Q: What does r2SCAN meta-GGA give for Zn2Au2Sr (space group I4/mmm)?
A: The shear modulus is 15.9 GPa, the Young's modulus is 44.5 GPa, the Poisson ratio is 0.40, the density is 9.53 g/cm³, the hydrostatic bulk modulus is 70.6 GPa and the universal anisotropy index is 0.54.

Q: What does r2SCAN+rVV10 give for InNi2Te3 (space group P-3m1)?
A: The nearest neighbours (Ni–Te) is 2.51 Å and the nearest neighbours (Ni–In) is 2.71 Å.

Q: What does r2SCAN+U give for NpSr2K3O6 (space group C2/m)?
A: The computed least direct gap is 1.86 eV and the computed band gap with spin-orbit coupling is 1.61 eV.

Task: estimate the r2SCAN+rVV10 result for HfNi2Te3 (space group P21/m).
Answer: mean Bader charge (Ni) -0.16 e, mean Bader charge (Hf) 1.70 e and mean Bader charge (Te) -0.46 e

Task: estimate the r2SCAN+rVV10 result for PaBiS3 (space group P21/m).
Answer: nearest neighbours (Bi–S) 2.64 Å and nearest neighbours (Pa–S) 2.75 Å

Q: What does r2SCAN meta-GGA give for KMgN2H3 (space group Pnma)?
A: The nearest neighbours (N–H) is 1.02 Å, the nearest neighbours (Mg–N) is 2.07 Å and the nearest neighbours (K–N) is 2.94 Å.

Task: estimate the r2SCAN+rVV10 result for GeAsTe2 (space group Pmmm).
Answer: states at the Fermi level 0.48 per eV per atom

Task: estimate the r2SCAN meta-GGA result for WNa6N4 (space group P63mc).
Answer: field gradient Vzz (W) -0.22 ×10²¹ V/m² and field gradient's asymmetry (W) 0.00

Q: What does r2SCAN meta-GGA give for CuPtSrAs2 (space group P4/nmm)?
A: The interband ε2 (3 eV) is 8.3 and the interband ε2 (5 eV) is 7.3.

Task: estimate the r2SCAN meta-GGA result for Pd4LaSb (space group Cmmm).
Answer: width of hyperbolic range 0.00 eV and mean interband ε2 from 800 to 2500 nm 34

Q: What does r2SCAN+rVV10 give for C18H16N14O2Zn (space group P-1)?
A: The elastic constant (C45) is 8.2 GPa, the elastic constant (C46) is 3.1 GPa and the elastic constant (C56) is -0.2 GPa.

Task: estimate the r2SCAN meta-GGA result for RhBa2C2 (space group P-3m1).
Answer: field gradient Vzz (C) -4.42 ×10²¹ V/m² and field gradient's asymmetry (C) 0.00

Task: estimate the r2SCAN meta-GGA result for Hg (quicksilver) (space group R-3m).
Answer: reflectance (450 nm) 64 %, reflectance (550 nm) 47 %, reflectance (633 nm) 34 % and reflectance (650 nm) 35 %

Q: What does r2SCAN meta-GGA give for Ga3La3Si2 (space group Cmcm)?
A: The colour CIELAB (L*) is 74, the colour CIELAB (a*) is 4, the colour CIELAB (b*) is 0.00 and the colour CIELAB (C*) is 4.

Task: estimate the r2SCAN meta-GGA result for ScPd5Ga (space group P4/mmm).
Answer: states at the Fermi level 0.37 per eV per atom

Task: estimate the r2SCAN+U result for Fe3BO3F3 (space group P63/m).
Answer: gap slope with pressure 13.8 meV/GPa, computed gap slope with log volume -1.41 eV, computed least direct gap slope with log volume -1.34 eV, log moment slope with log volume 0.03 and hydrostatic bulk modulus 102 GPa